With a collision-limit estimate on r2SCAN-D4//PBE0-D3(BJ), we obtain for the gas-phase reaction RuCpI(CO)2 → RuI(CO)2 + Cp (remark: not checked against measurements) a log10(k∞,max/s⁻¹) at 200 °C of -16.9, a log10(k∞,max/s⁻¹) at 300 °C of -10.2 and a log10(k∞,max/s⁻¹) at 400 °C of -5.6.

Calculations on As on O's site in beta-Ga2O3 [C2/m] (threefold (two tetrahedral Ga neighbors) O site, charge +1, no free-carrier scattering, 1e20 defects/cm³, averaged over directions) with HSE06 (partly with r2SCAN force constants) + T-matrix and Boltzmann transport (remark: the same calculation in r2SCAN missed its lab check on dopants that give free carriers; the defect's scattering is probably a little low) yield a κ$_{L}$ at 200 K of 18.6 W/m-K, a κ$_{L}$ at 400 K of 9.60 W/m-K and a κ$_{L}$ at 600 K of 6.65 W/m-K.

Calculations on an O atom (bonded to 3 In and 1 Zn; to 3 In without the defect; 2.57 Å from the defect) at interstitial H (charge -1; as H on metal; nearest metals In at 1.8 Å, In at 2.0 Å, In at 2.9 Å, In at 2.9 Å and In at 3.0 Å) in a-InZnO (In:Zn = 1:1) with LAK on r2SCAN geometries (remark: such values missed their lab check; a learned potential made the glass; usually not the lowest form at this charge) yield a ¹⁷O quadrupolar coupling constant C_Q of 2.02 MHz.

With optB86b-vdW, we obtain for antiparallel bilayer HfS$_{2}$ halfway between the AbC AcB and AbC BaC stackings (P = 1 GPa along the layer normal, ABC notation starting at the bottom, uppercase for anion sites) (remark: not checked against measurements; sensitive to the choice of valence shells) an energy (enthalpy) with respect to AbC AcB stacking of 17.14 meV per unit cell and a vertical separation between the closest atomic planes of neighboring layers of 2.976 Å.

Calculations on a full inhibitor layer of trichloro(propyl)silane (bound by Si(nPr)Cl3 → SiC3H7* + 3 Cl*) on bare molybdenum(110) (1.54 nm² supercell, coverage of 2.0 molecules/nm²) with r2SCAN+rVV10 (remark: the first product reacted further) yield a mean Si–Mo bond distance between adsorbate and surface of 2.60 Å, a mean Bader charge of the largest adsorbed fragment of a molecule of -0.15 e and a change in the cell's dipole moment from the uninhibited surface (positive if its positive end points outward) of 0.63 e Å.

Calculations on a free-standing (100) film of 3 cation layers cut from polar orthorhombic (Pca21) HfO2 (polar axis c, bare) with r2SCAN+rVV10 (remark: not checked against measurements; it may have no barrier to the lower form; only metastable) yield a mean nearest-neighbor cation–anion distance in cation layer 1 from the surface (two-face average) of 2.049 Å and a mean nearest-neighbor cation–anion distance in cation layer 2 from the surface (two-face average) of 2.124 Å.

With r2SCAN on HSE06 geometries, we obtain for B on Si's site next to interstitial O in 4H-SiC [P63mc] (4H polytype, charge 0, spin 1/2, on the hexagonal site of Si, about C1 symmetry, nucleus: B with 1 O at 1.38 Å and 2 C at 1.59 Å, part of the defect, 2.59 Å from the atom with the most spin) a C$_{Q}$(¹¹B) of 4.29 MHz and a Voronoi spin population of the atom of 0.016 electrons.

Calculations on an O atom (bonded to 1 Si at 1.64 Å and 1 As at 1.83 Å with an angle of 147°; bonded to the added As; at the Si/SiO2 interface at the channel's upper face) at a Si dangling bond (backed by two Si and one O) with As in place of the Si (charge 0; 0.5 Å into the Si from the Si/SiO2 interface at the channel's upper face) in a stack of HfO2/SiO2 on Si(001) with HSE06 ΔSCF (remark: atoms' shifts narrowly missed their lab check; one small model of the interface) yield an O 1s core-level shift relative to the mean binding energy inside the defect-free amorphous SiO$_{2}$ on the channel's upper face of -1.56 eV.

Calculations on the gas-phase reaction Ni(acac)2 + HF → NiF(acac) + Hacac (acac: acetylacetonato) with transition-state theory on CCSD(T)//PBE0-D3(BJ) (remark: not checked against measurements; the saddle lies below the separated products; a ground state's spin is unsure; the products need a change of spin; the barrier from the reactants' complex may be much higher) yield a lg(k′/s⁻¹) at 200 °C and 100 Pa coreactant partial pressure, pseudo-first-order of -3.6, a lg(k′/s⁻¹) at 300 °C and 100 Pa coreactant partial pressure, pseudo-first-order of -2.4 and a lg(k′/s⁻¹) at 400 °C and 100 Pa coreactant partial pressure, pseudo-first-order of -1.5.

With scalar-relativistic Hartree-Fock, we obtain for a pair of neutral Rh and Pd atoms in vacuum (lowest-energy state found, zero impact parameter, as a function of c.m. collision energy) (remark: not checked against measurements) a distance of closest approach r$_{0}$ at E = 3000 eV of 0.4984 Å.

With DFT-LDA, we obtain for ZnO (wurtzite), Li content 4.17% and Ga content 4.17% of cation sites (relaxed lattice parameters and positions (zero stress), one Zn$_{44}$Li$_{2}$Ga$_{2}$O$_{48}$ SQS, no configurational averaging) (remark: not checked against measurements) a kt2 (electromechanical coupling) of 7.8 %.

Calculations on the reaction [C2H5O]* + MoO2Cl2 → Cl* + [C2H5O]MoO2Cl at a full inhibitor layer of ethanol (bound by EtOH + OH* → C2H5O* + H2O; 3.4 per nm²) on amorphous WO$_{3}$ with 4.1 OH/nm² (model of the native oxide on W) (surface cell area 1.46 nm², p = 10 Pa) with transition-state theory on rev-vdW-DF2//r2SCAN+rVV10 (remark: not checked against measurements; from a constrained structure, not a true saddle; one patch of a glass that a learned potential made; the products lie above the transition state; with estimated vibrations) yield a lg(k/s⁻¹) for the reaction starting from the adsorbed state, 400 °C of -1.5.

With transition-state theory on optB88-vdW//r2SCAN+rVV10, we obtain for tricarbonyl(1,3-cyclohexadiene)ruthenium adsorbed on a full inhibitor layer of butylphosphonic acid (bound by BuPO3H2 + OH* → PC4H10O3* + H2O; 0.7 per nm²) on methylated amorphous SiO2 (a model of SiOCH), with 2.8 Si-CH3 and 1.4 OH per nm² (1.45 nm² cell, gas at 10 Pa) (remark: not checked against measurements; one patch of a glass that a learned potential made; the slab may have a lower form; with estimated vibrations) a lg θ$_{eq}$ for molecular adsorption at 250 °C, with no reactions considered of -6.4.

With r2SCAN+rVV10, we obtain for a single Ag atom on unsupported pristine monolayer hexagonal BN at 2% equibiaxial tensile strain (remark: not checked against measurements) an energy barrier for passing through the monolayer from the landing site of 8.57 eV.

With RPBE, we obtain for B substituting for Si at the coincidence interface of B20 CoSi(001) with Ta-terminated WC-type TaN(0001) (A = 1.54 nm² per solute, coincidence lattice of 8:21 surface meshes, azimuthal rotation 0°, TaN strained by -0.5% and -1.5%) (remark: not checked against measurements; an idealized interface, with no sites tried inside the TaN; the interface was relaxed in a higher electronic state) an energy change on moving the solute from a substitutional site in bulk CoSi to the most stable segregation site of -1.28 eV.

Calculations on the aqueous cleavage of the Si-N bond of Si(NH2)2F-NH2 (a cluster model of silicon nitride) by H3PO4 (3 further explicit waters, etchant at 1 mol/L, associative path) with ωB97M-V/SMD//B3LYP-D4 (remark: this method missed its lab check) yield a Gibbs free energy of the reactant complex relative to the separated reactants at 25 °C of 6.4 kJ/mol, an activation free energy from the separated reactants to the first transition state (Si–O bond formation) at 25 °C of 12.0 kJ/mol, a Gibbs free energy of the first intermediate (adduct) relative to the separated reactants at 25 °C of -35.9 kJ/mol, a G(TS2) − G(separated reactants) for H transfer at 25 °C of -28.2 kJ/mol, a Gibbs free energy change from the separated reactants to the second intermediate, an adduct, at 25 °C of -67.4 kJ/mol and a G(TS3, Si-O forming) − G(separated reactants) at 25 °C of -33.0 kJ/mol.

Calculations on a defect pair of a substitutional Mn impurity at the Ga site and the H interstitial in wurtzite GaN [P6$_{3}$mc, No. 186] (charge 0, C3v symmetry, local vibrational mode: the 2nd highest of 3, a bend or wag of H across its bond to N, 2-fold degenerate) with r2SCAN meta-GGA (remark: may lie within the host's longitudinal optical band) yield a harmonic vibrational wavenumber of 760 cm^-1.

Calculations on the gas-phase reaction Al(iPr-amd)Cl2 → Al(CH3CH(CH3)NC(CH3)NCHCH3)Cl2 + CH3 (iPr-amd: N,N'-diisopropylacetamidinate) with r2SCAN-D4//PBE0-D3(BJ) (remark: not checked against measurements) yield a reaction enthalpy at 298 K of 285.7 kJ/mol.

With r2SCAN+rVV10//rev-vdW-DF2, we obtain for SiH$_{3}$N(CH$_{3}$)$_{2}$* → N(CH$_{3}$)$_{2}$* + SiH$_{3}$* on Si-terminated PtSi(011) (b < a < c) (remark: not checked against measurements) a ΔE$_{rxn}$ (species adsorbed separately) of -0.78 eV.

With PBEsol on HSE06 geometries, we obtain for a substitutional Co impurity in diamond cubic Si [Fd$\bar{3}$m, No. 227] (charge -1, spin 1, about Cs symmetry, nucleus: Co with 4 Si at 2.31 to 2.33 Å, part of the defect and with the most spin) a Voronoi spin population of the atom of 1.016 electrons.

With optB88-vdW//rev-vdW-DF2, we obtain for the surface reaction AlH$_{3}$I_ads + Cu_ads → AlH$_{2}$I_ads + CuH_ads on Al-terminated θ-CuAl$_{2}$(001) (remark: this method puts whole depositions too far uphill; the surface itself rearranges) a ΔE$_{rxn}$ (species adsorbed separately) of 0.12 eV.

With transition-state theory on r2SCAN-D4//PBE0-D3(BJ), we obtain for the gas-phase reaction InMe2(dmp) + HF → InMeF(dmp) + CH4 (dmp: 3-dimethylaminopropyl) (remark: not checked against measurements; the barrier from the reactants' complex may be much higher) a lg(k′/s⁻¹) at 200 °C and 100 Pa coreactant partial pressure, pseudo-first-order of 2.8, a lg(k′/s⁻¹) at 300 °C and 100 Pa coreactant partial pressure, pseudo-first-order of 2.8 and a lg(k′/s⁻¹) at 400 °C and 100 Pa coreactant partial pressure, pseudo-first-order of 2.7.

Calculations on the reaction P-O + H2O → P-OH + H-O of one molecule with one P-O bond in phosphosilicate glass (P/Si molar ratio 0.125, simulated as Si$_{32}$P$_{4}$O$_{74}$) (precursor state, intact molecule beside a representative 1.59 Å bond in a 133° P–O–P bridge, target P bound to 4 O, departing O to 2 P) with r2SCAN+rVV10 (remark: the glass is a bond-switching model) yield a P–O distance for the scissile bond (attacked to departing atom) of 1.59 Å, a distance from the molecule-derived O to the attacked P site of 3.64 Å, a distance between the O of the molecule and the transferred H of 0.97 Å and a separation between the departing oxygen and the hydrogen being transferred of 3.85 Å.

With ωB97M-V//r2SCAN+rVV10, we obtain for the reaction Ti* + SiCl4(g) → [1 Si in Ti's place]* + TiCl4(g) at a top Ti atom (originally bonded to 5 O) on bare rutile TiO2(110) (1.15 nm² cell) (remark: not checked against measurements; sensitive to the slab's thickness) a conversion energy ΔE$_{conv}$ of -0.02 eV.

Calculations on gaseous TiF4 with ωB97X-D3(BJ) yield a dipole moment of 0.00 D.

Calculations on a pair of neutral Na and Sc atoms in vacuum (lowest-energy electronic solution found, vs. two non-interacting atoms) with scalar-relativistic ωB97M-V (remark: not checked against measurements) yield an interaction potential at an internuclear distance of 1.5 Å of 9.351 eV, an interaction potential at an internuclear distance of 1.6 Å of 6.564 eV, an interaction potential at an internuclear distance of 1.8 Å of 3.457 eV, an interaction potential at an internuclear distance of 2 Å of 1.948 eV, an interaction potential at an internuclear distance of 2.2 Å of 1.126 eV and an interaction potential at an internuclear distance of 2.4 Å of 0.657 eV.

Calculations on the gas-phase dissociative electron attachment e⁻ + NiO → Ni + O⁻ with ωB97M-V//ωB97X-D3(BJ) (remark: not checked against measurements; unsure, as CCSD(T) disagrees; the double hybrid and the other functionals disagree) yield a thermochemical onset at 0 K of 2.17 eV.

With PBE0-D3(BJ)/SMD//B3LYP-D4, we obtain for the oxidation of the Si–Si bond in the silicon cluster model Si(SiH$_{3}$)$_{3}$-SiH$_{3}$ by HO$_{2}$⁻ in aqueous solution (explicit solvation by 3 extra H2O, etchant conc. 1 M, nonconcerted oxidation, alternate mechanism to the lowest found) (remark: this method missed its lab check; a structure keeps a stray imaginary mode) a ΔG‡(25 °C, largest rise from reactants or any earlier minimum) of 42.6 kJ/mol.

Calculations on the elementary step CH$_{2}$CCCHCHCHCO* + * → CH$_{2}$CCCHCHCH* + CO* on Rh(211) with optB88-vdW//rev-vdW-DF2 (remark: not checked against measurements) yield a ΔE$_{rxn}$ (species adsorbed separately) of -0.71 eV.

Calculations on a surface O atom (bonded to Zn and Ga, and to Al of the adsorbate; 0.5 Å below the adsorbate-free surface's top heavy atom) beside intact adsorbed AlCl3 on amorphous InGaZnO4 with 6.9 OH per nm² (coverage 0.86 per nm²) with r2SCAN on r2SCAN+rVV10 geometries (remark: one small patch, and a learned potential made the glass; the surface is metastable, as it has a lower form; a bond of the surface opens) yield a ground-state partial charge on O from Bader analysis of -1.42 e and a Bader charge on core-ionised O, counting the hole's positive charge of -0.84 e.

With HISS, we obtain for an As dangling bond (backed by three Ga) near the interface of HfO2 on GaAs(110) (1.2 Å into the GaAs from interface 2, the lower (110) face of GaAs against HfO2, total charge +1, reaction: among the atoms of As-H + H on an anion, a step that breaks As-H and O-H and forms As-H and As-H) (remark: one path at one site in one model; not checked against measurements) a reactant-state energy relative to the separated neutral dangling bond, H$_{2}$ gas molecule and hole at the top of the GaAs valence band of -0.91 eV.

With r2SCAN+rVV10, we obtain for a substitutional P impurity at the Zn site in ZnTe [F$\bar{4}$3m, No. 216] a Q$_{Bader}$(P), q = +1 of 0.05 e, a Q$_{Bader}$(P), q = 0 of -0.05 e, a Q$_{Bader}$(P), q = -2 of -0.41 e and a Q$_{Bader}$(P), q = -3 of -0.62 e.